Computed values

r2SCAN meta-GGA run on YBCS (Immm) finished: D_calc = 4.25 g/cm3, decomposition energy (negative if stable) = 153 meV per atom, energy of cohesion = 6.32 eV atom⁻¹, total density of states (TDOS) at E_F = 0.06 per eV per atom
DFT (PBE) run on Hf3Au (Pm-3n) finished: mean atomic volume = 20.5 Å³/atom